DFT results

[GGA-PBE] InAl2P3 (space group P3m1), neutral In interstitial, 24-atom cell: maximum host-atom displacement = 1.494 angstrom
[BLYP] Na₃ClI₂(112̄0) surface (space group P3̄m1), 4.4 Å thick film: theoretical energy band gap = 3.90 eV
[GGA-PBE] In2TeS, sheet (remark: doubtful): E_vac − E_CBM = 4.18 eV
[GGA-PBE] C40 VSi₂(0001) surface, 6.4 Å thick film: ⟨dNN⟩ = 2.501 angstrom, film thickness measured between the outermost atomic centers = 4.363 angstrom, minimum nearest-neighbour distance = 2.460 angstrom
[PET-OMat-S (machine-learned potential)] TiMoCo₂Si₂ (space group Pmc2₁): VRH shear modulus G = 114.7 GPa, Hill Young's modulus EH = 290.6 GPa, Voigt-Reuss-Hill Poisson ratio ν_VRH = 0.267, polycrystalline longitudinal sound velocity = 7.234 km s⁻¹, vt (polycrystal) = 4.079 km s⁻¹, Debye temperature from elastic constants = 578.1 K
[GGA-PBEsol] AlB₂N₃ (space group Cc): volume per atom = 8.9 Å^3/atom
[PET-OMat-S (machine-learned potential)] Si₃Ge₂Sn (space group Cm): volume per atom = 23.7 Å^3/atom
[GGA-PBE] CaZn₅ (space group P6/mmm): formation energy from the elements = -0.22 eV atom⁻¹; vs experimental value: formation enthalpy = -138.1 kJ/mol (ξ)
[r2SCANh] AgTaO₃ (space group R3̄c), point defect Mo_Ta, site fraction 1/8 (remark: doubtful): total magnetization of the cell = 0.500 μB, highest spin magnetic moment among all atomic sites = 0.361 μB
[EAM (force field)] FePt₂Ni(1 1 0) surface (space group Pmmm), 8.6 Å thick film: surface energy γ = 2.42 J/m²
[rev-vdW-DF2] SnGeSeTe (space group Pmc21): a-axis lattice constant = 4.138 angstrom, lattice parameter b = 4.735 angstrom, lattice parameter c = 11.42 angstrom, ρ = 5.908 g/cm3, ⟨dNN⟩ = 2.730 angstrom, average interlayer spacing = 5.708 angstrom
[r2SCAN+SOC] ordered Hf₀.₂₅Zr₀.₇₅N (space group Imm2), point defect V_Zr× (site 1 of 2), simulation box of 32 atoms: density of states N(E) averaged over approximately EF ± 0.4 eV = 0.264 states/eV per atom